Simulation summary

| Crystal | Space group | System | Functional | Volume [Å3/atom] |
|---|---|---|---|---|
| C₆Si₅Sn | P3m1 | -1% uniaxial strain along [0001] | PET-OMat-S (machine-learned potential) | 11.3 |